Calculated properties

| Formula | Symmetry | Method | Result |
|---|---|---|---|
| C12H10Cu3N36O2 | P-1, No. 2 | r2SCAN+rVV10 shifted to the HSE06 gap | refractive index at long wavelengths 1.84; electronic permittivity 3.40; refractive index at 589 nm 1.89; birefringence at long wavelengths 0.363; birefringence at 589 nm 0.388; Abbe number 26 |
| KPaTe2Cl | P21/m | r2SCAN+rVV10 shifted to the HSE06 gap | refractive index at long wavelengths 2.19; electronic permittivity 4.80; refractive index at 589 nm 2.33; birefringence at long wavelengths 0.303; birefringence at 589 nm 0.383; onset of direct absorption at 1 per μm 2.36 eV |
| PaOCl | C2/m, No. 12 | r2SCAN+rVV10 shifted to the HSE06 gap | refractive index at long wavelengths 3.34; electronic permittivity 11.2; refractive index at 589 nm 2.76; birefringence at long wavelengths 0.651; birefringence at 589 nm 0.622; onset of direct absorption at 1 per μm 1.25 eV |
| AgPF6 (silver hexafluorophosphate) | R-3, No. 148 | r2SCAN shifted to the HSE06 gap | refractive index at long wavelengths 1.45; electronic permittivity 2.09; refractive index at 589 nm 1.45; birefringence at long wavelengths 0.001; birefringence at 589 nm 0.001; Abbe number 110 |
| Li2PbP2O7 | R32, No. 155 | r2SCAN shifted to the HSE06 gap + SOC | refractive index at long wavelengths 1.66; electronic permittivity 2.74; refractive index at 589 nm 1.68; birefringence at long wavelengths 0.003; birefringence at 589 nm 0.004; Abbe number 38 |
| TlAg3ZrSe4 | P-43m, No. 215 | r2SCAN+rVV10 shifted to the HSE06 gap | refractive index at long wavelengths 2.50; electronic permittivity 6.27; refractive index at 589 nm 2.72; Abbe number 8.7; onset of direct absorption at 1 per μm 3.16 eV; calculated onset above band gap 0.59 eV |
| Ac3Tc2O10 | C2/m, No. 12 | r2SCAN shifted to the HSE06 gap | refractive index at long wavelengths 2.77; electronic permittivity 7.65; refractive index at 589 nm 2.59; birefringence at long wavelengths 0.721; birefringence at 589 nm 0.281; onset of direct absorption at 1 per μm 1.06 eV |
| Na3CrSiO4(CO3) | P21/m, No. 11 | r2SCAN+U shifted to the HSE06 gap | refractive index at long wavelengths 1.64; electronic permittivity 2.69; refractive index at 589 nm 1.66; birefringence at long wavelengths 0.076; birefringence at 589 nm 0.079; Abbe number 48 |
| KNa3Ag2Sb2 | Pm, No. 6 | r2SCAN+rVV10 shifted to the HSE06 gap | refractive index at long wavelengths 3.08; electronic permittivity 9.48; refractive index at 589 nm 3.89; birefringence at long wavelengths 0.658; birefringence at 589 nm 1.781; onset of direct absorption at 1 per μm 1.53 eV |
| Tl2AgCrCl6 | C2/m, No. 12 | r2SCAN+U+rVV10 shifted to the HSE06 gap | refractive index at long wavelengths 2.13; electronic permittivity 4.52; refractive index at 589 nm 2.24; birefringence at long wavelengths 0.018; birefringence at 589 nm 0.026; Abbe number 11 |
| Rb4BeH6 | Cm | r2SCAN shifted to the HSE06 gap | refractive index at long wavelengths 1.60; electronic permittivity 2.57; refractive index at 589 nm 1.64; birefringence at long wavelengths 0.017; birefringence at 589 nm 0.022; Abbe number 21 |
| NaSrVS4 | P21/m, No. 11 | r2SCAN shifted to the HSE06 gap | refractive index at long wavelengths 2.43; electronic permittivity 5.90; refractive index at 589 nm 2.76; birefringence at long wavelengths 0.094; birefringence at 589 nm 0.140; onset of direct absorption at 1 per μm 2.50 eV |
| Rb5GdO4 | Pmmn, No. 59 | r2SCAN+rVV10 shifted to the HSE06 gap | refractive index at long wavelengths 1.71; electronic permittivity 2.93; refractive index at 589 nm 1.75; birefringence at long wavelengths 0.022; birefringence at 589 nm 0.026; Abbe number 25 |
| RhTe6Cl3 | R-3c, No. 167 | r2SCAN+rVV10 shifted to the HSE06 gap | refractive index at long wavelengths 3.25; electronic permittivity 10.6; refractive index at 589 nm 4.19; birefringence at long wavelengths 0.207; birefringence at 589 nm 0.369; onset of direct absorption at 1 per μm 1.84 eV |
| KNa2TlCl6 | R3, No. 146 | r2SCAN+rVV10 shifted to the HSE06 gap | refractive index at long wavelengths 1.73; electronic permittivity 3.00; refractive index at 589 nm 1.78; birefringence at long wavelengths 0.000; birefringence at 589 nm 0.001; Abbe number 20 |
| C4H3Cl4O4Rb | P-1, No. 2 | r2SCAN+rVV10 shifted to the HSE06 gap | refractive index at long wavelengths 1.64; electronic permittivity 2.70; refractive index at 589 nm 1.66; birefringence at long wavelengths 0.116; birefringence at 589 nm 0.124; Abbe number 53 |
| BaAcAlS4 | P21/m, No. 11 | r2SCAN+rVV10 shifted to the HSE06 gap | refractive index at long wavelengths 2.23; electronic permittivity 4.95; refractive index at 589 nm 2.31; birefringence at long wavelengths 0.052; birefringence at 589 nm 0.053; Abbe number 20 |
| CuScSe2 | C2/m, No. 12 | r2SCAN shifted to the HSE06 gap | refractive index at long wavelengths 3.04; electronic permittivity 9.27; refractive index at 589 nm 3.88; birefringence at long wavelengths 0.045; birefringence at 589 nm 0.202; onset of direct absorption at 1 per μm 2.08 eV |
| Li14Mn2Se9 | P-3 | r2SCAN shifted to the HSE06 gap | refractive index at long wavelengths 2.04; electronic permittivity 4.15; refractive index at 589 nm 2.11; birefringence at long wavelengths 0.006; birefringence at 589 nm 0.007; Abbe number 20 |
| BaV(PO4)2 | C2/m | r2SCAN+U shifted to the HSE06 gap | refractive index at long wavelengths 1.81; electronic permittivity 3.28; refractive index at 589 nm 1.86; birefringence at long wavelengths 0.128; birefringence at 589 nm 0.158; Abbe number 22 |
| Ba2AsAt | R-3m, No. 166 | r2SCAN+rVV10 shifted to the HSE06 gap | refractive index at long wavelengths 2.43; electronic permittivity 5.91; refractive index at 589 nm 2.85; birefringence at long wavelengths 0.007; birefringence at 589 nm 0.052; onset of direct absorption at 1 per μm 1.89 eV |
| C6H4BF3O2 (trifluorophenylboronic acid) | P-1, No. 2 | r2SCAN+rVV10 shifted to the HSE06 gap | refractive index at long wavelengths 1.69; electronic permittivity 2.85; refractive index at 589 nm 1.73; birefringence at long wavelengths 0.377; birefringence at 589 nm 0.420; Abbe number 25 |
| HoTmO2(CN2) | P3m1, No. 156 | r2SCAN shifted to the HSE06 gap | refractive index at long wavelengths 1.95; electronic permittivity 3.79; refractive index at 589 nm 1.98; birefringence at long wavelengths 0.332; birefringence at 589 nm 0.362; Abbe number 39 |
| Rb2UO2S2 | C2/m, No. 12 | r2SCAN+rVV10 shifted to the HSE06 gap | refractive index at long wavelengths 2.05; electronic permittivity 4.22; refractive index at 589 nm 2.21; birefringence at long wavelengths 0.315; birefringence at 589 nm 0.522; Abbe number 5.9 |